gaseous MoO2Cl(OEt), name: chloro(ethoxo)dioxomolybdenum by binary-encounter-Bethe (BEB) theory on G0W0 levels//ωB97X-D3(BJ) (remark: not checked against measurements) -> total electron impact ionisation cross-section at 100 eV 17.4 Å², total electron impact ionisation cross-section at 200 eV 14.4 Å², total electron impact ionisation cross-section at 500 eV 8.76 Å², total electron impact ionisation cross-section at 1000 eV 5.38 Å²
gaseous AlH2(nPr), name: dihydrido(propyl)aluminium by binary-encounter-Bethe (BEB) theory on G0W0 levels//ωB97X-D3(BJ) (remark: not checked against measurements) -> total electron impact ionisation cross-section at 100 eV 12.4 Å², total electron impact ionisation cross-section at 200 eV 9.48 Å², total electron impact ionisation cross-section at 500 eV 5.39 Å², total electron impact ionisation cross-section at 1000 eV 3.22 Å²
gaseous RuF2Cl2, name: dichlorodifluororuthenium by binary-encounter-Bethe (BEB) theory on G0W0 levels//ωB97X-D3(BJ) (remark: not checked against measurements; a ground state's spin is unsure) -> total electron impact ionisation cross-section at 100 eV 13.6 Å², total electron impact ionisation cross-section at 200 eV 11.4 Å², total electron impact ionisation cross-section at 500 eV 7.03 Å², total electron impact ionisation cross-section at 1000 eV 4.35 Å²
gaseous PbH4, name: lead tetrahydride by binary-encounter-Bethe (BEB) theory on G0W0 levels//ωB97X-D3(BJ) (remark: not checked against measurements; too low, as an outer core shell is left out) -> total electron impact ionisation cross-section at 100 eV 5.45 Å², total electron impact ionisation cross-section at 200 eV 3.90 Å², total electron impact ionisation cross-section at 500 eV 2.11 Å², total electron impact ionisation cross-section at 1000 eV 1.24 Å²
gaseous ZnCl(OMe), name: chloro(methoxo)zinc by binary-encounter-Bethe (BEB) theory on G0W0 levels//ωB97X-D3(BJ) (remark: not checked against measurements) -> total electron impact ionisation cross-section at 100 eV 10.8 Å², total electron impact ionisation cross-section at 200 eV 9.13 Å², total electron impact ionisation cross-section at 500 eV 5.80 Å², total electron impact ionisation cross-section at 1000 eV 3.67 Å²
gaseous GaBr3, name: gallium tribromide by binary-encounter-Bethe (BEB) theory on G0W0 levels//ωB97X-D3(BJ) (remark: not checked against measurements) -> total electron impact ionisation cross-section at 100 eV 14.0 Å², total electron impact ionisation cross-section at 200 eV 10.8 Å², total electron impact ionisation cross-section at 500 eV 6.34 Å², total electron impact ionisation cross-section at 1000 eV 3.88 Å²
gaseous ZrCl4(CO), name: carbonyltetrachlorozirconium by binary-encounter-Bethe (BEB) theory on G0W0 levels//ωB97X-D3(BJ) (remark: not checked against measurements) -> total electron impact ionisation cross-section at 100 eV 19.6 Å², total electron impact ionisation cross-section at 200 eV 15.4 Å², total electron impact ionisation cross-section at 500 eV 8.96 Å², total electron impact ionisation cross-section at 1000 eV 5.41 Å²